DFT results

Crystal	Symmetry	measured	Method	Remark	Formation energy [eV per atom]
SrMgSnSe4	Fdd2	-	HSE06	-	-1.2
rock-salt lanthanum monotelluride	Fm-3m	formation enthalpy = -279.2 kJ/mol (298 K, Knudsen effusion mass spectrometry)	BEEF-vdW	-	-1.6
C15 ZrZn₂	-	formation enthalpy = -148 kJ/mol, or -0.512 eV/atom (298 K)	r²SCAN+rVV10	-	-0.4
argyrodite-type Ag₈SiS₆	Pna2₁	-	revPBE	it relaxed far from the starting structure	-0.2